{"compound": "TiSn2SiO8", "space_group": "#156", "method": "r2SCAN", "remark": "doubtful: it includes the strain energy of another functional's geometry", "energy of mixing from TiSi3O8 and TiSn3O8 in the P3m1 structure [meV/atom]": 11.04}
{"compound": "NaPtInPb(110) surface", "space_group": "#216", "system": "film 7.3 angstroms in thickness", "method": "LDA", "calculated band gap [eV]": 0.00}